Calculated properties

Pb5SSe4 (I4/m) | DFT-r2SCAN | CBM effective mass 0.15 m0
CoFe4Zr5 (P4/mmm) | DFT-r2SCAN | unit cell dimension a 3.204 Å | c-axis length 16.07 Å | density ρ 7.434 g/cm3 | mean distance to the closest neighbouring atom 2.772 Å | shortest interatomic contact 2.761 Å